Simulation summary

According to HISS, an O vacancy with added NH near the interface of amorphous HfO2 on amorphous In2O3 (1.0 Å into the amorphous HfO2 from interface 1) (remark: one site in one model; a metastable level in HSE06; the passivant doesn't stay bonded at the defect; the defect moves or rebonds away from this site; a nearby site is lower; a lower state of another sort isn't counted; includes a wider rearrangement of the stack; its depth differs with its charge; the same calculation in HSE06 missed its lab check) has a transition level above valence band of amorphous In2O3 (+5/+4) of 2.46 eV and a transition level above valence band of amorphous In2O3 (+4/+3) of 2.16 eV.